DFT results

[r2SCAN] SnInAu2 (space group R3m, No. 160), (11-20) surface, t_film = 5.9 Å (remark: doubtful: it includes the strain energy of another functional's geometry): surface energy = 0.59 J/m2
[HSE06] Ag3SnSe3 (space group R-3), neutral Se-on-Sn antisite, 28-atom cell, from the pure elements (remark: doubtful: it includes the strain energy of another functional's geometry): defect formation energy = 2.17 eV